formula	symmetry	theory	remark	formation energy [eV per atom]	experimental value
CrFe2AuN	P4/mmm	PET-OMat-S (machine-learned potential)	-	-0.12	-
CaZrTi2O7	C2	r²SCAN	-	-3.49	CaZrTi2O7 (zirconolite, C2/c): formation enthalpy = -3713.8 kJ/mol (298.15 K, oxide melt solution calorimetry)
Zn3Co3FeO8	C2/m, no. 12	PBE+U	-	-1.42	-
VW3S6Se2	P3m1, no. 156	PBEsol	doubtful: it includes the strain energy of another functional's geometry	-0.89	-
Ru3Ir	Pmm2	r²SCAN	-	-0.05	-
WMoIrRh	Pmmm	PET-OMat-S (machine-learned potential)	-	-0.25	-
In4BPSb4	R3m, no. 160	r²SCAN	-	0.18	-
Ni2PtSc3	P4/mmm, no. 123	OFR2	-	-0.74	-
YLuAl2O6	P-3m1	LDA	doubtful: it includes the strain energy of another functional's geometry	-3.67	-
RuFe2B3	R32, no. 155	PBEsol	-	-0.27	-
C8H4N2Se2	P21/c	optPBE-vdW	doubtful: it includes the strain energy of another functional's geometry	0.11	-
Pd8Pt4Zr3Hf	I4/mmm, no. 139	PET-OMat-S (machine-learned potential)	-	-0.92	-
UAsTe	I4/mmm	r²SCAN	-	-0.95	-
In2Cu2Pd3	C2/m, no. 12	PBEsol	-	-0.33	-
Hf3W2C5	R-3m, no. 166	r²SCAN	-	-0.63	-
Mo3NbTa2	R-3m, no. 166	PET-MAD-S 1.6 (machine-learned potential)	-	-0.01	-
SnIn3Pd12	P4/mmm, no. 123	HSE06	-	-0.63	-
AlCuBr4	I-4, no. 82	PBEsol	-	-0.97	-
Nb2Rb3S11	C2/c, no. 15	PET-OMAD-S (machine-learned potential)	-	-0.89	-
Cu2Hf	I4/mmm, no. 139	r²SCAN	-	-0.12	-
AlPtCoTi	P4_222, no. 93	HSE06	-	-0.61	-
C14H12N2Se4	P-1, no. 2	LDA	doubtful: it includes the strain energy of another functional's geometry	0.02	-
Ga2PAs	P-3m1	PBEsol	-	-0.02	-
Sn4Ag3Co5Zr4	P-43m, no. 215	r²SCAN	-	-0.17	-
Cs3RhO4	I4/mmm	r²SCAN	-	-1.24	-
ScNb2Mg2	I4/mmm, no. 139	optPBE-vdW	-	0.15	-
NbSn3N	Pm-3m, no. 221	PBEsol	-	0.57	-
Zr2SnS4Te2	Cm	HSE06	doubtful: it includes the strain energy of another functional's geometry	-1.04	-
BiGd4SbC4	P4/mmm, no. 123	r²SCAN	-	0.21	-
SnW3	Pm-3n, no. 223	r2SCAN+rVV10	-	0.36	-
Sn2GeZnSe4	Pm	HSE06	doubtful: it includes the strain energy of another functional's geometry	-0.42	-
NiPd2PtGe4	Pm, no. 6	r²SCAN	-	-0.40	-